Computed values

* amorphous In-Zn mixed oxide with a molar In-to-Zn ratio of 1:2, O atom (bonded to 1 In and 3 Zn at 1.98 to 2.17 Å), defect-free, quenched sample 7: DFT (r2SCAN) (remark: such values missed their lab check; a learned potential made the glass; the sign means little, as η is near 1) ¹⁷O quadrupolar coupling constant C_Q -2.98 MHz, quadrupolar asymmetry parameter ηQ 0.97
* amorphous indium gallium zinc oxide with an atomic ratio of In:Ga:Zn = 1:1:4, O atom (bonded to 1 In and 3 Zn; 3.09 Å from the defect) at an O vacancy (charge 0; the missing O was bonded to 1 In and 3 Zn; nearest metals Zn at 1.5 Å, Zn at 1.6 Å, Zn at 1.6 Å, In at 2.4 Å and Zn at 3.6 Å): LAK on r2SCAN geometries (remark: such values missed their lab check; a learned potential made the glass) ¹⁷O quadrupolar coupling constant C_Q 1.22 MHz
* amorphous In-Ga-Zn oxide (In:Ga:Zn = 5:1:6), O atom (bonded to 2 In and 2 Zn; 3.45 Å from the defect) at an O vacancy with one H 2.0 Å away (charge -1; as H on metal; the missing O was bonded to 1 In, 1 Ga and 1 Zn; the metals nearest to the vacant site are Zn at 1.6 Å, Ga at 1.7 Å, In at 2.3 Å, Zn at 3.4 Å and In at 3.4 Å): DFT (r2SCAN) (remark: such values missed their lab check; a learned potential made the glass; it may ionize in a larger cell; metals trap two of the electrons, and in HSE06 such forms are almost never as stable as charge +1) ¹⁷O quadrupolar coupling constant C_Q 2.39 MHz, quadrupolar asymmetry parameter ηQ 0.70
* amorphous In-Ga mixed oxide with a molar In-to-Ga ratio of 2:1, O atom (bonded to 1 In and 2 Ga; 3.07 Å from the defect) at an O vacancy (charge 0; the missing O was bonded to 2 In and 2 Ga; nearest metals Ga at 1.6 Å, In at 2.1 Å, Ga at 2.2 Å, In at 2.4 Å and Ga at 3.4 Å): DFT (r2SCAN) (remark: such values missed their lab check; a learned potential made the glass; the structure isn't a minimum in HSE06) ¹⁷O quadrupolar coupling constant C_Q 5.00 MHz, quadrupolar asymmetry parameter ηQ 0.84
* amorphous indium gallium zinc oxide with an atomic ratio of In:Ga:Zn = 2:1:3, O atom (bonded to 1 In and 3 Zn; 2.90 Å from the defect) at two interstitial H from a split H2 (charge 0; as one H on metal and a hydroxyl; the metals nearest to either H are Zn at 1.7 Å, Zn at 1.8 Å, Zn at 2.2 Å, In at 2.6 Å and In at 2.8 Å): DFT (r2SCAN) (remark: such values missed their lab check; a learned potential made the glass) ¹⁷O quadrupolar coupling constant C_Q -1.52 MHz, quadrupolar asymmetry parameter ηQ 0.58
* amorphous form of Ga2O3, O atom (bonded to 3 Ga; 3.89 Å from the defect) at interstitial H (charge -1; as a hydroxyl; nearest metals Ga at 2.4 Å, Ga at 2.5 Å, Ga at 2.7 Å, Ga at 3.3 Å and Ga at 3.3 Å): LAK on r2SCAN geometries (remark: such values missed their lab check; a learned potential made the glass; metals trap two of the electrons; includes a lasting rearrangement of the glass) ¹⁷O quadrupolar coupling constant C_Q 6.16 MHz
* amorphous indium gallium zinc oxide with an atomic ratio of In:Ga:Zn = 1:1:2, O atom (bonded to 1 Ga and 2 Zn; 3.96 Å from the defect) at an O vacancy holding one H (charge -1; as H on metal; the missing O was bonded to 1 In, 1 Ga and 2 Zn; nearest metals In at 1.7 Å, Zn at 2.1 Å, Zn at 2.2 Å, Ga at 2.6 Å and Ga at 3.5 Å): LAK on r2SCAN geometries (remark: such values missed their lab check; a learned potential made the glass; metals trap two of the electrons, and in HSE06 such forms are almost never as stable as charge +1) ¹⁷O quadrupolar coupling constant C_Q 4.77 MHz
* amorphous Ga-Zn oxide (Ga:Zn = 2:1), O atom (bonded to 3 Ga and 1 Zn; 2.62 Å from the defect) at interstitial H (charge -1; as H on metal; nearest metals Ga at 1.6 Å, Ga at 2.5 Å, Ga at 2.9 Å, Ga at 3.0 Å and Ga at 3.2 Å): LAK on r2SCAN geometries (remark: such values missed their lab check; a learned potential made the glass; usually not the lowest form at this charge) ¹⁷O quadrupolar coupling constant C_Q 1.86 MHz
* amorphous In-Ga mixed oxide with a molar In-to-Ga ratio of 3:1, O atom (bonded to 3 In; to 4 In without the defect; 2.73 Å from the defect) at an O vacancy with one H 3.2 Å away (charge -1; as H on metal; the missing O was bonded to 4 In; the metals nearest to the vacant site are In at 1.8 Å, In at 1.8 Å, In at 2.4 Å, In at 3.8 Å and In at 3.8 Å): DFT (r2SCAN) (remark: such values missed their lab check; a learned potential made the glass; metals trap two of the electrons, and in HSE06 such forms are almost never as stable as charge +1) ¹⁷O quadrupolar coupling constant C_Q 4.97 MHz, quadrupolar asymmetry parameter ηQ 0.22
* amorphous Ga-Zn mixed oxide with a molar Ga-to-Zn ratio of 1:5, O atom (bonded to 1 Ga and 3 Zn at 1.86 to 2.14 Å), defect-free, quenched sample 6: DFT (r2SCAN) (remark: such values missed their lab check; a learned potential made the glass) ¹⁷O quadrupolar coupling constant C_Q -1.58 MHz, quadrupolar asymmetry parameter ηQ 0.08
* amorphous indium gallium zinc oxide with an atomic ratio of In:Ga:Zn = 1:3:6, O atom (bonded to 1 Ga and 3 Zn; 3.42 Å from the defect) at interstitial H (charge +1; as a hydroxyl; nearest metals Zn at 2.4 Å, Zn at 2.4 Å, Zn at 2.5 Å, Ga at 2.6 Å and Zn at 2.6 Å): DFT (r2SCAN) (remark: such values missed their lab check; a learned potential made the glass; the sign means little, as η is near 1) ¹⁷O quadrupolar coupling constant C_Q 2.46 MHz, quadrupolar asymmetry parameter ηQ 0.93
* amorphous indium gallium zinc oxide with an atomic ratio of In:Ga:Zn = 1:4:1, O atom (bonded to 1 In, 2 Ga and 1 Zn at 1.92 to 2.44 Å), defect-free, quenched sample 7: DFT (r2SCAN) (remark: such values missed their lab check; a learned potential made the glass; the sign means little, as η is near 1) ¹⁷O quadrupolar coupling constant C_Q -2.81 MHz, quadrupolar asymmetry parameter ηQ 0.92
* amorphous In-Zn mixed oxide with a molar In-to-Zn ratio of 1:3, O atom (bonded to 1 In and 3 Zn; 3.40 Å from the defect) at an O vacancy with one H 3.9 Å away (charge -1; as H on metal; the missing O was bonded to 1 In and 3 Zn; the metals nearest to the vacant site are Zn at 1.5 Å, Zn at 1.7 Å, Zn at 1.8 Å, Zn at 2.6 Å and Zn at 2.9 Å): HSE06 on r2SCAN geometries (remark: such values missed their lab check; a learned potential made the glass; metals trap two of the electrons, and in HSE06 such forms are almost never as stable as charge +1) ¹⁷O quadrupolar coupling constant C_Q -2.68 MHz
* amorphous In-Zn mixed oxide with a molar In-to-Zn ratio of 1:1, O atom (neighbours Zn at 1.87 Å (which has 3 O), Zn at 1.94 Å (4 O), Zn at 2.03 Å (4 O), Zn at 2.14 Å (4 O); 2.28 Å from the defect) at an O vacancy (charge +2; the missing O was bonded to 1 In and 2 Zn; nearest metals Zn at 2.1 Å, Zn at 2.1 Å, In at 2.5 Å, In at 3.4 Å and Zn at 3.5 Å): HSE06 on r2SCAN geometries (remark: such values missed their lab check; a learned potential made the glass) ¹⁷O quadrupolar coupling constant C_Q 4.61 MHz, quadrupolar asymmetry parameter ηQ 0.58
* amorphous form of In2O3, O atom (bonded to 4 In; 2.65 Å from the defect) at an O vacancy with one H 2.8 Å away (charge -1; as H on metal; the missing O was bonded to 4 In; the metals nearest to the vacant site are In at 1.8 Å, In at 2.1 Å, In at 2.1 Å, In at 2.6 Å and In at 3.7 Å): HSE06 on r2SCAN geometries (remark: such values missed their lab check; a learned potential made the glass; it may ionize in a larger cell; metals trap two of the electrons, and in HSE06 such forms are almost never as stable as charge +1; the sign means little, as η is near 1) ¹⁷O quadrupolar coupling constant C_Q -2.68 MHz
* amorphous indium gallium zinc oxide with an atomic ratio of In:Ga:Zn = 3:2:1, O atom (bonded to 2 In and 1 Ga at 1.93 to 2.18 Å), defect-free, quenched sample 3: HSE06 on r2SCAN geometries (remark: such values missed their lab check; a learned potential made the glass) ¹⁷O quadrupolar coupling constant C_Q -3.63 MHz
* amorphous In-Ga mixed oxide with a molar In-to-Ga ratio of 1:5, O atom (bonded to 1 In and 2 Ga; 3.55 Å from the defect) at interstitial H (charge +1; as a hydroxyl; nearest metals Ga at 2.3 Å, Ga at 2.5 Å, Ga at 2.7 Å, In at 2.9 Å and In at 3.1 Å): HSE06 on r2SCAN geometries (remark: such values missed their lab check; a learned potential made the glass) ¹⁷O quadrupolar coupling constant C_Q 4.58 MHz
* amorphous indium gallium zinc oxide with an atomic ratio of In:Ga:Zn = 4:2:3, O atom (bonded to 2 In, 1 Ga and 1 Zn; 3.85 Å from the defect) at an O vacancy holding one H (charge -1; as H on metal; the missing O was bonded to 2 In and 1 Ga; nearest metals In at 1.8 Å, In at 1.8 Å, Ga at 2.1 Å, In at 3.1 Å and Ga at 3.2 Å): LAK on r2SCAN geometries (remark: such values missed their lab check; a learned potential made the glass; it may ionize in a larger cell; metals trap two of the electrons, and in HSE06 such forms are almost never as stable as charge +1) ¹⁷O quadrupolar coupling constant C_Q 2.30 MHz
* amorphous indium gallium zinc oxide with an atomic ratio of In:Ga:Zn = 10:1:1, O atom (bonded to 3 In; 3.83 Å from the defect) at interstitial H (charge -1; as a hydroxyl; nearest metals Ga at 2.7 Å, Zn at 2.7 Å, In at 2.8 Å, In at 3.0 Å and In at 3.2 Å): HSE06 on r2SCAN geometries (remark: such values missed their lab check; a learned potential made the glass; it may ionize in a larger cell; metals trap two of the electrons, and in HSE06 such forms are almost never as stable as charge +1; includes a lasting rearrangement of the glass; the sign means little, as η is near 1) ¹⁷O quadrupolar coupling constant C_Q 5.11 MHz
* amorphous In-Ga oxide (In:Ga = 1:1), O atom (bonded to 2 In and 2 Ga; to 1 In and 2 Ga without the defect; 3.07 Å from the defect) at an O vacancy (charge 0; the missing O was bonded to 2 In and 1 Ga; nearest metals Ga at 1.6 Å, In at 2.0 Å, In at 2.3 Å, In at 3.6 Å and In at 3.7 Å): HSE06 on r2SCAN geometries (remark: such values missed their lab check; a learned potential made the glass) ¹⁷O quadrupolar coupling constant C_Q 3.94 MHz
* amorphous In-Zn mixed oxide with a molar In-to-Zn ratio of 5:1, O atom (bonded to 3 In and 1 Zn; 3.18 Å from the defect) at interstitial H (charge +1; as a hydroxyl; nearest metals In at 2.6 Å, In at 2.6 Å, In at 2.6 Å, In at 2.8 Å and Zn at 2.8 Å): DFT (r2SCAN) (remark: such values missed their lab check; a learned potential made the glass; includes a lasting rearrangement of the glass) ¹⁷O quadrupolar coupling constant C_Q -2.29 MHz, quadrupolar asymmetry parameter ηQ 0.10
* amorphous In-Ga-Zn oxide (In:Ga:Zn = 3:1:1), O atom (bonded to 2 In, 1 Ga and 1 Zn; 3.04 Å from the defect) at an O vacancy (charge 0; the missing O was bonded to 1 In and 2 Ga; nearest metals In at 1.4 Å, Ga at 1.8 Å, Ga at 2.3 Å, In at 3.5 Å and In at 3.5 Å): HSE06 on r2SCAN geometries (remark: such values missed their lab check; a learned potential made the glass; it may ionize in a larger cell) ¹⁷O quadrupolar coupling constant C_Q -2.54 MHz
* amorphous indium gallium zinc oxide with an atomic ratio of In:Ga:Zn = 2:3:1, O atom (bonded to 2 In and 2 Ga; 2.69 Å from the defect) at interstitial H (charge -1; as H on metal; nearest metals Ga at 1.5 Å, Ga at 2.5 Å, Ga at 2.7 Å, In at 2.9 Å and In at 3.2 Å): DFT (r2SCAN) (remark: such values missed their lab check; a learned potential made the glass; usually not the lowest form at this charge) ¹⁷O quadrupolar coupling constant C_Q 3.69 MHz, quadrupolar asymmetry parameter ηQ 0.59
* amorphous In-Ga mixed oxide with a molar In-to-Ga ratio of 1:2, O atom (bonded to 3 Ga; 2.89 Å from the defect) at an O vacancy holding one H (charge -1; as H on metal; the missing O was bonded to 3 Ga; nearest metals Ga at 1.6 Å, In at 2.2 Å, Ga at 2.3 Å, Ga at 2.9 Å and Ga at 3.4 Å): DFT (r2SCAN) (remark: such values missed their lab check; a learned potential made the glass; metals trap two of the electrons, and in HSE06 such forms are almost never as stable as charge +1) ¹⁷O quadrupolar coupling constant C_Q 5.25 MHz, quadrupolar asymmetry parameter ηQ 0.74